Simulation summary

When SmOF in Pnma is calculated with DFT-r2SCAN, the samarium phonon band centre is 148 1/cm, the oxygen phonon band centre is 439 1/cm and the fluorine phonon band centre is 233 1/cm.